Simulation summary

[DFT-PBEsol] TiPdZn2 in F-43m: formation energy = -0.4 eV per atom
[PET-MAD-S 1.6 (machine-learned potential)] Tl2TeCl2Br4 in C2/m: formation energy = -0.9 eV per atom
[DFT-HSE06] CaIr4Si2 in P42/mnm (remark: doubtful: it includes the strain energy of another functional's geometry): formation energy = -0.7 eV per atom
[DFT-r2SCAN] Sc5Ru4Au in P4/mmm: formation energy = -0.7 eV per atom
[DFT-PBEsol] In3Sn in Pm-3m: formation energy = 0.0 eV per atom
[BEEF-vdW] Pt2AgIrCu4Al12 in Cm (remark: doubtful: it includes the strain energy of another functional's geometry): formation energy = -0.4 eV per atom
[DFT-PBEsol] YZr2N3 in P-3m1: formation energy = -1.9 eV per atom
[WC] In4Al4As5Sb3 in Cm (remark: doubtful: it includes the strain energy of another functional's geometry): formation energy = -0.2 eV per atom
[DFT-PBEsol] CoCu4 in R-3m: formation energy = 0.1 eV per atom
[DFT-r2SCAN] kermesite (Sb2OS2) in P-1 (remark: doubtful: it includes the strain energy of another functional's geometry): formation energy = -0.7 eV per atom
[DFT-HSE06] Y2C electride in R-3m (remark: doubtful: it includes the strain energy of another functional's geometry): formation energy = -0.4 eV per atom
[MS-B86bl] Ca2Mg3Pd in R-3m (remark: doubtful: it includes the strain energy of another functional's geometry): formation energy = -0.3 eV per atom
[DFT-HSE06] LaCrCl2F4 in I4/mmm: formation energy = -3.1 eV per atom
[r2SCAN+D3(BJ)] Ta2W3S8Se2 in Cm, 2D sheet, 1 layer: formation energy = -0.9 eV per atom
[PET-MAD-S 1.6 (machine-learned potential)] Ca6Sn2NF in Fm-3m: formation energy = -1.4 eV per atom
[OFR2] MgNi2P2 in I4/mmm (remark: doubtful: it includes the strain energy of another functional's geometry): formation energy = -0.6 eV per atom